First-principles data

crystal, space group, case, theory, remark, principal component of A(¹⁷O) with the smallest absolute value [MHz], ¹⁷O HFC principal value Aii (second largest in magnitude) [MHz], largest-magnitude principal value of the ¹⁷O hyperfine tensor [MHz], A_iso^core(¹⁷O) [MHz]
IGZO, "P2/m, No. 10", "oxygen-site vacancy, Ga and Zn ordered in rows, charge +1, spin 1/2, on the O site with 3 In and 1 Zn at a mean 2.12 Å, about Cs symmetry, nucleus: O with 1 Zn at 2.03 Å and 3 In at 2.13 to 2.19 Å, 3.94 Å from the atom with the most spin", HSE06, this charge is never the stable one, -59.9, -61.2, -90.8, 6.80
rutile SnO2, P42/mnm, "N on O's site next to Zn on Sn's site, charge -2, spin 1/2, about C2v symmetry, nucleus: O with 3 Sn at 2.06 to 2.09 Å, 2.96 Å from the atom with the most spin, mean of 4 alike", HSE06, -, -0.79, -1.05, -7.28, 1.33
monoclinic gallium(III) oxide, -, "complex of lithium at the gallium position and carbon at the oxygen position, charge +1, spin 1/2, on the Ga site with 6 O at a mean 2.00 Å and the O site with 4 Ga at a mean 2.01 Å, about Cs symmetry, nucleus: O with 4 Ga at 1.85 to 2.09 Å, 3.87 Å from the atom with the most spin, mean of 2 alike", HSE06, this charge is never the stable one, -3.33, -3.49, -6.34, 0.65
HZO, "Pc, No. 7", "tungsten at the hafnium position, polar orthorhombic phase, Hf and Zr in alternate (001) planes, charge +1, spin 1/2, about C1 symmetry, nucleus: O with 1 W at 2.06 Å, 2 Zr at 2.17 to 2.32 Å and 1 Hf at 2.28 Å, 2.06 Å from the atom with the most spin", HSE06, -, 4.81, 6.24, -9.20, 2.20
HfO2, Pca21, "Y on Hf's site next to Zr on Hf's site, charge 0, spin 1/2, about C1 symmetry, nucleus: O with 3 Hf at 2.05 to 2.15 Å, 2.7 Å from the atom with the most spin", HSE06, the electron may be partly the host's own, 0.94, 1.15, -18.6, 5.42
monoclinic ZrO2, P21/c, "C on O's site next to Sr on Zr's site, charge -1, spin 1/2, on the O site with 3 Zr at a mean 2.09 Å, about C1 symmetry, nucleus: O with 3 Zr at 2.07 to 2.10 Å, 2.76 Å from the atom with the most spin", HSE06, -, -9.81, -9.91, -23.4, 3.47
α-Al2O3, R-3c, "Be on Al's site, charge +1, spin 1, about C1 symmetry, nucleus: O with 4 Al at 1.87 to 2.03 Å, 2.48 Å from the atom with the most spin", HSE06, -, 1.86, 1.89, -30.1, 8.79
zircon-type hafnium silicate, -, "complex of titanium at the hafnium position and nitrogen at the oxygen position, charge 0, spin 1/2, about Cs symmetry, nucleus: O with 1 Si at 1.64 Å, 1 Ti at 2.02 Å and 1 Hf at 2.30 Å, 2.91 Å from the atom with the most spin, mean of 2 alike", HSE06, -, -1.06, -1.28, -8.88, 1.96